Formula	Symmetry	Theory	Remark	Energy of mixing from Ir3Ge and Ir3Sn in the I4/mcm structure [meV/atom]
ordered Ir<sub>3</sub>Sn<sub>0.5</sub>Ge<sub>0.5</sub>	I-42m, tetragonal	PET-OMat-S (machine-learned potential)	doubtful: the cell and its end members may not have kept one structure	28.74
ordered Ir<sub>3</sub>Sn<sub>0.75</sub>Ge<sub>0.25</sub>	P-42m, tetragonal	PBEsol	doubtful: the cell and its end members may not have kept one structure	41.13